crystal, symmetry, system, theory, remark, minimum optical phonon frequency ω_min at the Γ point (imaginary modes negative) [cm-1]
ordered PbSe₀.₂₅S₀.₅Te₀.₂₅, "Pmmm, no. 47", -, PET-MAD-S 1.6 (machine-learned potential), -, -73.79
ordered NaIn₀.₅Ga₀.₅Se₂, "I4̄, no. 82", at 1.5 GPa, LDA, doubtful: it relaxed to a cell whose proportions differ from the given one's by over 8%, 45.42